First-principles data

formula; system; theory; remark; result
F interstitial in an amorphous In-Ga mixed oxide (In:Ga = 2:1 by moles of metal); site occupied as fluoride at defect charge -1, F bound 1.98 Å from Ga and 2.30 Å from In, electron chemical potential at the CBM, ½F2 reference state; HSE06 (relaxed in HSE06); "a learned potential made the glass; not checked against measurements; one site in one model; the glass itself moved as HSE06 relaxed it"; formation energy (charge -1) -2.83 eV
adsorbed SiI3 on Si/Ti-terminated Ti5Si3(0001); -; r2SCAN+rVV10//rev-vdW-DF2; "the same calculation in rev-vdW-DF2 missed its lab check; run without spin, with rev-vdW-DF2's change with spin added; the program warned about an electronic state; some starts fell apart, so it may be short-lived"; formation energy (against HI(g), SiH4(g) and H2(g)) -5.65 eV
F occupying the oxygen site in amorphous 4:1:1 In-Ga-Zn oxide; in place of an O atom that had three In neighbors at 2.11, 2.11 and 2.11 Å, Fermi level at the bottom of the conduction band, with 1/2 F2 and 1/2 O2 as references; HISS; "a learned potential made the glass; not checked against measurements; one site in one model; may include the glass's own relaxation; in a larger cell the conduction band may take its electrons"; formation energy (charge -1) 0.67 eV
AlClI3 adsorbed on Al-terminated Al3Ti(110); -; optB88-vdW//rev-vdW-DF2; "the same calculation in rev-vdW-DF2 missed its lab check; a bond is so stretched that an adsorbate may be little more than its pieces"; formation energy (against Al(s), HCl(g), HI(g) and H2(g)) -6.24 eV
cyclo[CH(SiH2)CHCHCHCH] adsorbed on Si/Ti-terminated C54-TiSi2(131) (axes a < b < c); -; optB88-vdW//rev-vdW-DF2; "the same calculation in rev-vdW-DF2 missed its lab check; an adsorbate has partly split; some starts fell apart, so it may be short-lived"; formation energy (against SiH4(g), CH4(g) and H2(g)) 3.99 eV
star-C4 adsorbed on Rh(211); star-C4: three bare carbon atoms around a fourth; r2SCAN+rVV10//rev-vdW-DF2; "the same calculation in rev-vdW-DF2 missed its lab check; the slab's lower magnetic state isn't used"; formation energy (against CH4(g) and H2(g)) 6.96 eV
NH2NH adsorbed on Ir(111) precovered with 3.9 NH per nm²; 1.03 nm² cell; optB88-vdW//rev-vdW-DF2; "the same calculation in rev-vdW-DF2 missed its lab check on clean surfaces; the layer has a lower arrangement that the search missed; the search may have missed a lower arrangement of the layer"; "formation energy (against NH3(g) and H2(g)) 1.21 eV; change in adsorption energy from the clean surface (positive if weaker) 0.80 eV"
Mo(CH3NCH2)(N(CH3)2)3 adsorbed on Si-terminated tetragonal MoSi2(112); -; optB88-vdW//rev-vdW-DF2; the same calculation in rev-vdW-DF2 missed its lab check; formation energy (against Mo(s), CH4(g), NH3(g) and H2(g)) 5.80 eV
Mo(N(CH3)2)3N adsorbed on Mo/N-terminated β-Mo2N(001); -; rev-vdW-DF2; this method missed its lab check; formation energy (against Mo(s), CH4(g), NH3(g) and H2(g)) 2.49 eV
adsorbed Al(C2H5)3Cl on Al/Sc-terminated Al3Sc(111); -; RPBE//rev-vdW-DF2; the same calculation in rev-vdW-DF2 missed its lab check; formation energy (against Al(s), CH4(g), HCl(g) and H2(g)) 3.78 eV
AlHF(ads) on Al3Ta(110) with Al termination; -; rev-vdW-DF2; this method missed its lab check; formation energy (against Al(s) and HF(g)) -1.87 eV
SiBrCH3 adsorbed on Si-terminated Mo3Si(110); -; RPBE//rev-vdW-DF2; "the same calculation in rev-vdW-DF2 missed its lab check; some starts fell apart, so it may be short-lived"; formation energy (against CH4(g), SiH4(g), HBr(g) and H2(g)) -0.82 eV
adsorbed BBB on Al/Co-terminated CoAl(110); -; r2SCAN+rVV10//rev-vdW-DF2; "the same calculation in rev-vdW-DF2 missed its lab check; the slab's lower magnetic state isn't used"; formation energy (against BH3(g) and H2(g)) -2.86 eV
RuH(PF3)2 adsorbed on Ru(0001); -; optB88-vdW//rev-vdW-DF2; "the same calculation in rev-vdW-DF2 missed its lab check; a bond is so stretched that an adsorbate may be little more than its pieces; a ligand is bound by another atom than usual; some starts fell apart, so it may be short-lived"; formation energy (against Ru(s), HF(g), PH3(g) and H2(g)) -5.29 eV
C2(ads) on NbSi2(10-12) with Si termination; -; RPBE//rev-vdW-DF2; the same calculation in rev-vdW-DF2 missed its lab check; formation energy (against CH4(g) and H2(g)) 3.87 eV
N on O's site in amorphous In-Zn oxide (In:Zn = 2:1); at an O site originally bonded to Zn at 1.90 Å, In at 2.05 Å, In at 2.08 Å, Fermi level at the conduction band minimum, against ½N2 and ½O2; DD-PBE0; "a learned potential made the glass; not checked against measurements, and a related check on crystals missed; one site in one model"; formation energy (charge +1) 4.91 eV
C2H5 adsorbed on the O-precovered Al-terminated θ-CuAl2(001) surface (10.9 O atoms/nm²); simulation cell of 1.46 nm² in the surface plane; optB88-vdW//rev-vdW-DF2; "the same calculation in rev-vdW-DF2 missed its lab check on clean surfaces; the surface itself rearranges; an adsorbed state may be short-lived; the layer has a lower arrangement that the search missed; may include a further rebuilding of the surface"; "formation energy (against CH4(g) and H2(g)) 0.30 eV; change in adsorption energy from the clean surface (positive if weaker) -0.48 eV"
F occupying the oxygen site in amorphous 1:4:1 In-Ga-Zn oxide; O position with first-shell Ga at 1.81, 1.91 Å and In at 2.12 Å in the undefected host, E_F at the CB minimum, (1/2)F2 and (1/2)O2 as energy references; r2SCAN; "a learned potential made the glass; not checked against measurements; one site in one model; in a larger cell the conduction band may take its electrons"; formation energy (charge -1) 0.94 eV
Ni(CH3CH(CH3)NCHCHNC(CH3)CH3)(iPr-dad) adsorbed on Ni(111); iPr-dad: 1,4-diisopropyl-1,4-diazabutadiene; rev-vdW-DF2; this method missed its lab check; formation energy (against Ni(s), CH4(g), NH3(g) and H2(g)) 12.81 eV
nitrogen vacancy near the Si3N4/Si(001) interface; 0.3 Å from interface 1 on the amorphous Si3N4 side, bonded to 3 Si atoms, E_F at the valence-band top of Si, relative to molecular N2; r2SCAN; "one site in one model; a nearby site is lower; a lower state of another sort isn't counted; not checked against measurements"; formation energy (charge +1) 3.40 eV
Ti(C2H5)I3 adsorbed on Al-terminated γ-TiAl(110); -; RPBE//rev-vdW-DF2; the same calculation in rev-vdW-DF2 missed its lab check; formation energy (against Ti(s), CH4(g), HI(g) and H2(g)) -2.59 eV
CH2C(CH2)NH2 adsorbate on Cu(111); -; optB88-vdW//rev-vdW-DF2; the same calculation in rev-vdW-DF2 missed its lab check; formation energy (against CH4(g), NH3(g) and H2(g)) 2.93 eV
N occupying the oxygen site in amorphous 4:2:3 In-Ga-Zn oxide; on the site of the oxygen atom that had bonds of 1.80, 1.89 and 2.14 Å to Ga, Zn and In, E_F at the bottom of the conduction band, with respect to ½N2 and ½O2; HSE06 (relaxed in HSE06); "a learned potential made the glass; not checked against measurements, and a related check on crystals missed; one site in one model"; "formation energy (charge +1) 5.64 eV; formation energy (charge 0) 4.85 eV; formation energy (charge -1) 3.80 eV"
SiH2Br adsorbed on Si-terminated tetragonal WSi2(112); -; rev-vdW-DF2; this method missed its lab check; formation energy (against SiH4(g), HBr(g) and H2(g)) -1.74 eV